At the ωB97M-V/SMD//B3LYP-D4 level, the Ge–O bond-breaking reaction in aqueous HF2⁻ etching of SiGe oxide, modeled by the Ge(OH)3-OSiH3 cluster (2 added explicit waters, c(etchant) = 1 mol/L, along the associative path) (remark: this method missed its lab check; the change with temperature is unreliable) shows a Gibbs free energy barrier at 80 °C (largest rise from the reactants or any preceding minimum) of 45.6 kJ/mol and a per-bond log10 TST rate (rate in s⁻¹) for 1 M etchant at T = 80 °C of 6.1.
At the ωB97M-V/SMD//B3LYP-D4 level, the reaction SiH2(SiH3)-SiH3 + OH⁻ (Si-Si cleavage, aqueous, Si cluster model) (+1 explicit H2O, [etchant] = 1 M, associative route) (remark: this method missed its lab check; the change with temperature is unreliable; the vibrations don't confirm a saddle; with so few waters the barrier may be far off) shows a Gibbs free energy barrier at 80 °C (largest rise from the reactants or any preceding minimum) of 40.7 kJ/mol and a per-bond log10 TST rate (rate in s⁻¹) for 1 M etchant at T = 80 °C of 6.8.